Simulation summary

Calculations on Cd3ZnS4 (P3m1) with PET-OMat-S (machine-learned potential) (remark: without LO-TO splitting) yield a highest zone-center phonon frequency of 308 cm⁻¹. Calculations on platinum (Pt) with WC yield a density of states within about 0.2 eV of the Fermi level of 1.783 states/eV per atom and a mean Fermi velocity of 4.367 10⁵ m/s. With PET-OMat-S (machine-learned potential), we obtain for tungsten mononitride (WN) (F4̄3m) an energy relative to the wurtzite structure of 273.3 meV/atom. With HSE06, we obtain for rhombohedral BaTiO3 (R3m) a theoretical band gap of 4.01 eV. In the lab, BaTiO3 (perovskite, P4mm) shows a band gap of 3.3 eV (approximate). Calculations on t-hafnium(IV) oxide (uniaxial strain ∥ [100]: -1.5%) with PBE yield a lowest optical phonon at the zone centre (negative if imaginary) of -68.87 cm⁻¹. Calculations on RbPbI₂Br (Pmmm) with PBE+D3(BJ) yield a theoretical band gap of 2.01 eV. With PBE+SOC, we obtain for W3GeSi5 (Fmm2) (-2% uniaxial strain along [001]) (remark: doubtful) a density of states within about 0.2 eV of the Fermi level of 0.084 states/eV per atom. Calculations on Al4PAs3 (R3m) (+3% biaxial strain in the (0001) plane) with PBEsol (remark: without LO-TO splitting) yield a highest zone-center phonon frequency of 422 cm⁻¹. Calculations on scandium(III) phosphate (ScPO₄) (I4̄) ((001) biaxial strain, ε = +1.6%) with PBE yield an energy relative to the unstrained cell of 1.791 meV/atom and a mean in-plane stress, positive in tension of 0.843 GPa. Calculations on Cu₄Zn (P6̄m2) with PBE yield a volume of 12.4 Å³ per atom. Calculations on HfZr₂TiSe₈ (I4̄2m) with PBEsol yield a theoretical smallest direct gap of 0.216 eV. With RPBE, we obtain for MoMnO₄ (Cmmm) a density of states within about 0.2 eV of the Fermi level of 0.340 states/eV per atom, a spin polarisation near the Fermi level of 32.02 % and a largest spin moment on one atom of 3.777 μB. With PBEsol, we obtain for AgAl (R3̄m) ((0001) biaxial strain, ε = +1.2%) a volume of 16.5 Å³ per atom. With PBEsol, we obtain for YRuB (P6̄2m) a volume of 14.5 Å³ per atom. Calculations on Zr₅TiN₆ (C2/m) with PET-OMat-S (machine-learned potential) yield a formation energy of -1.78 eV per atom. With PBE+D4, we obtain for strontium monoxide (SrO) (P6₃/mmc) (initially wurtzite) a formation energy of -2.73 eV per atom. Measurements on SrO (NaCl type, Fm-3m) find a formation enthalpy of -592 kJ/mol (298 K). Calculations on AlB₃N₃P (Imm2) with LDA yield a hole mass (harmonic mean over directions) of 0.540 m_e. Calculations on vaesite (nickel disulphide) with LAK yield a theoretical band gap of 0.00 eV. Measurements on NiS2 (Pa-3) find a band gap of 0.27 eV. Calculations on SiGe₉ (Imm2) with LDA yield a formation energy of 0.00 eV per atom. With PBEsol, we obtain for Mo₆NiS₈ (R3̄) a lattice constant a of 9.250 Å, a lattice constant c of 10.31 Å, a density of 5.806 g/cm³, a mean distance to the nearest neighbour of 2.344 Å, a shortest distance from S to its first shell of neighbours of 2.140 Å and a longest distance from S to its first shell of neighbours of 2.470 Å. Calculations on Al₃Cu₅ (P2/m) with LDA (remark: doubtful: it includes the strain energy of another functional's geometry) yield a formation energy of -0.18 eV per atom. With r²SCAN, we obtain for CdHgCu2S4 (P3m1) a formation energy of -0.33 eV per atom. With PBEsol+U, we obtain for MnGeO3 (R3c) (at 5 GPa) (remark: not the ground state) a net magnetic moment of 1.00 μB per atom. Calculations on RhIr₃O₈ (Cmmm) ((001) biaxial strain, ε = +1%) with LDA yield a density of states within about 0.4 eV of the Fermi level of 0.477 states/eV per atom and a mean in-plane stress, positive in tension of 4.566 GPa.